1. monoclinic ZrO2 in No. 14, niobium–silicon defect pair (Nb_Zr–Si_Zr), charge 0, spin 1/2, about C1 symmetry, nucleus: Zr with 7 O at 2.03 to 2.31 Å, 3.94 Å from the atom with the most spin: HSE (remark: hardly checked against measurements for such a metal; the isotropic part lacks core polarization) ⁹¹Zr dipolar hyperfine term T (A∥ = a_iso + 2T) -0.58 MHz